Simulation summary

Formula & Symmetry & Case & Functional & Remark & Result \\
\hline
zinc blende AlN with Ga on 16.7% of the cation sites and Gd on 16.7% of the cation sites & - & stress-free, one quasi-random Al32Ga8Gd8N48 cell & r2SCAN+rVV10 & - & effective coordination number around Al 4.0; average first-shell bond length of Al 1.907 angstrom; effective coordination number around Gd 4.0; average first-shell bond length of Gd 2.238 angstrom; effective coordination number around Ga 4.0; average first-shell bond length of Ga 1.968 angstrom \\
Hf substituting for one Ni atom at a depth of 1.6 Å in Ni/Si-terminated NiSi(010) & - & axis convention b < a < c, Hf relaxes away from the substitutional site & r2SCAN+rVV10 on rescaled rev-vdW-DF2 geometries & the same calculation in rev-vdW-DF2 missed its lab check on pure metals; metastable, as a structure with a displaced host atom lies lower & E$_f$(Hf_Ni) vs. solid Hf and FM bulk Ni 0.69 eV; solute segregation energy (zero at the corresponding site 5.0 Å deep, negative where this site is more stable) -1.69 eV \\
surface reaction cyclo[CH(SiH)CHCHCHCH]* -> cyclo[CH(Si)CHCHCHCH]* + H* on the (131) face of C54 TiSi$_2$, Si/Ti-terminated, in the a < b < c setting & - & - & harmonic transition-state theory on r2SCAN+rVV10//rev-vdW-DF2 & the same calculation in rev-vdW-DF2 missed its lab check on barriers & log10 of the forward rate coefficient in s⁻¹ at 200 °C 9.7; log10 of the forward rate coefficient in s⁻¹ at 300 °C 10.3; log10 of the forward rate coefficient in s⁻¹ at 400 °C 10.8; 300 °C reverse rate constant per site at unit coverages, log10(k/s⁻¹) 10.3 \\
ZrCl4 adsorbed on fluorinated bixbyite In2O3(111), with 10.1 F per nm² & - & coverage 0.56 per nm², intact & r2SCAN+rVV10 & one of several forms of this termination; a bond of the surface opens & Bader charge on the adsorbate (net, positive for electron loss) 0.16 e; E$_{vac}$(after adsorption) − E$_{vac}$(before adsorption) 0.49 eV \\
α-cristobalite SiO2(101) with 2.4 OSiMe3 and 2.4 OH per nm² & - & band of the antisymmetric C-H stretch of CH3 bonded to Si (5 modes per cell) at the reacting site after the step O-H* + HfCl4 → O-HfCl3* + HCl, 1.6 nm² cell & r2SCAN+rVV10 & such values missed their lab check in r2SCAN+rVV10; one of several forms of this termination; the product may have lower forms & intensity-weighted average harmonic wavenumber 3109 cm-1; anharmonic wavenumber estimated from a Morse potential 2983 cm-1; harmonic frequency with H replaced by D 2298 cm-1 \\
monoclinic O$_2$Zr & - & Ba on the Zr site (Ba$_{\mathrm{Zr}}$), charge -1, spin 1/2, about C1 symmetry, nucleus: O with 3 Zr at 2.06 to 2.14 Å, 2.7 Å from the atom with the most spin & HSE06 & this charge is never the stable one & integrated p spin density inside the atomic PAW sphere 0.017 electrons \\
Al & Fm$\bar{3}$m & dissolved Ir & RPBE on r2SCAN geometries & the same calculation in r2SCAN missed its lab check on differences between solutes & Q$_{vac}$ (equilibrium, from the most stable site) 1.95 eV \\
LaLuO$_3$ in its perovskite form & - & P21/c phase, (111) film, biaxial strain of -2% & r2SCAN+rVV10 & not checked against measurements & average bond length d$_{av}$ of La 2.477 angstrom; shortest bond distance involving lanthanum 2.349 angstrom; effective number of nearest neighbors around La 5.9; maximum displacement of lanthanum atoms from their ideal sites 0.31 angstrom; average bond length d$_{av}$ of Lu 2.175 angstrom; shortest bond distance involving lutetium 2.167 angstrom \\
polar o-phase of Hf$_{0.5}$Zr$_{0.5}$O$_2$ (Pca2₁) & - & (011) film, +2% biaxial strain, Hf$_{16}$Zr$_{16}$O$_{64}$ SQS cell, homogeneous polarization switching via Pbcm with O crossing the cation planes & LDA & not checked against measurements & ferroelectric switching energy barrier 145.9 meV per formula unit; P$_s$ = ΔP/2 along the c axis 68.9 μC/cm2 \\
one chlorine atom introduced into the amorphous Ta$_4$N structure & - & in one cell, at the highest saddle of the easiest endless path, with nearby atoms Ta 2.30, Ta 2.30, Ta 2.41, Ta 2.51, Ta 2.79, Ta 2.80 Å away, without zero-point energy & RPBE on rescaled r2SCAN geometries & not checked against measurements; for H in metallic glasses such barriers are mostly above the measured ones; a learned potential made the glass & permeation activation energy E$_P$ per atom with respect to Cl$_2$ gas 3.39 eV \\
interstitial oxygen near the interface between amorphous HfO$_2$ and the underlying amorphous In$_3$GaZn$_2$O$_8$ & - & located 1.4 Å from interface 2 within a-HfO$_2$, at q = 0 bonded to 2 Hf + 1 O, at q = -2 bonded to 2 Hf + 1 Zn & HSE06 & one site in one model; a metastable level; the defect moves or rebonds away from this site; not converged with the cell's size; this method missed its lab check; includes rebonding & charge transition level above the a-In$_3$GaZn$_2$O$_8$ VBM for -1 → -2, at the fixed geometry of the initial charge state 2.57 eV; relaxation energy after the vertical transition from charge -1 to -2 1.51 eV; charge transition level above the a-In$_3$GaZn$_2$O$_8$ VBM for -2 → -1, at the fixed geometry of the initial charge state 0.24 eV; relaxation energy after the vertical transition from charge -2 to -1 0.82 eV; ΔQ between the relaxed geometries of charge states -1 and -2 6.7 amu^½ Å \\
gas-phase reaction WCl$_5$I + HI → WCl$_4$I$_2$ + HCl & - & - & PBE0-D3(BJ)//ωB97X-D3(BJ) & the same calculation in ωB97M-V missed its lab check on activation energies & activation enthalpy at 298 K relative to the separated reactants on the singlet surface 105.6 kJ mol⁻¹ \\